Computed values

Q: What does r2SCAN give for beta-cesium lead iodide dibromide?
A: The density is 4.85 g/cm³, the energy above competing phases is 11 meV/atom and the cohesive energy is 2.88 eV/atom.

Q: What does r2SCAN give for orthorhombic BeZnO2 (space group Pna21, no. 33)?
A: The density is 4.91 g/cm³, the energy above competing phases is 27 meV/atom and the cohesive energy is 5.02 eV/atom.

Q: What does r2SCAN give for monoclinic Zr3C2 (space group C2/m, no. 12)?
A: The density is 6.30 g/cm³, the energy above competing phases is 53 meV/atom, the cohesive energy is 7.29 eV/atom and the states at Fermi level is 0.31 per eV per atom.

Q: What does r2SCAN give for Li2CuCoO4 (space group Imma)?
A: The density is 5.05 g/cm³, the energy above competing phases is 10 meV/atom and the cohesive energy is 4.40 eV/atom.

Q: What does r2SCAN give for CsTbW2O8 (space group C2/c)?
A: The density is 7.91 g/cm³ and the energy above competing phases is -7 meV/atom.

Task: estimate the rev-vdW-DF2 result for monoclinic SbF5 (antimony pentafluoride) (space group C2/c, no. 15).
Answer: density 4.06 g/cm³

Task: estimate the r2SCAN result for tetragonal Hf3Ge2 (space group P4/mbm, no. 127).
Answer: density 12.06 g/cm³, energy above competing phases -13 meV/atom, cohesive energy 6.13 eV/atom and states at Fermi level 0.61 per eV per atom

Q: What does r2SCAN give for monoclinic PrLiO2 (space group P21/c, no. 14)?
A: The density is 5.89 g/cm³ and the energy above competing phases is -7 meV/atom.

Q: What does r2SCAN give for tetragonal Zn5CuZr (space group P4/mmm, no. 123)?
A: The density is 7.24 g/cm³, the energy above competing phases is 40 meV/atom, the cohesive energy is 2.62 eV/atom and the states at Fermi level is 0.41 per eV per atom.

Task: estimate the r²SCAN+rVV10 result for monoclinic CsSbS2 (space group P21/c, no. 14).
Answer: density 4.12 g/cm³, energy above competing phases -25 meV/atom and cohesive energy 3.31 eV/atom

Q: What does r2SCAN give for triclinic NbSn8Ga15O32 (space group P1, no. 1)?
A: The density is 5.08 g/cm³, the energy above competing phases is 126 meV/atom and the cohesive energy is 4.77 eV/atom.

Task: estimate the r2SCAN result for HfCoAs (space group P4/nmm).
Answer: density 11.55 g/cm³, energy above competing phases 86 meV/atom, cohesive energy 5.38 eV/atom and states at Fermi level 0.30 per eV per atom